Simulation summary

compound	space group	system	theory	remark	magnetic moment [μB/atom]
Be3CoO4	I-42m	-	DFT (PBE)	-	0.38
Fe2Ni2N	P4/mmm, No. 123	(001) in-plane biaxial strain of +2.4%, no out-of-plane cell relaxation	DFT (PBE)	-	1.28
Gd2Cu6As2P3	I4/mmm, No. 139	-	PBE+U	-	1.09
GeCo	Pm-3m	-	PW91	-	0.37
BiVSe4	P-6m2, No. 187	(0001) in-plane biaxial strain of +1.5%, no out-of-plane cell relaxation	PBE+D3(BJ)	-	0.17
Rb2NaFeF6	Fm-3m	-	BLYP	-	0.50
DyPtBi	F-43m	+1% biaxial strain in the (001) plane, other dimensions held	DFT (PBE)	doubtful: the cells may be in different spin or electronic states, so their differences needn't come from the stated change	1.60
Mn6GaGe	P4/mmm, No. 123	-	DFT (PBEsol)	-	1.33
VSnS4	Cmmm	-	MS2	-	0.18
VFeC	P3m1, No. 156	-0.8% [0001] uniaxial strain	revPBE	-	0.44
MgFeO3	R-3, No. 148	-	BLYP	-	0.40
Fe4RhCo3	P4/mmm, No. 123	-	r2SCAN meta-GGA	-	2.33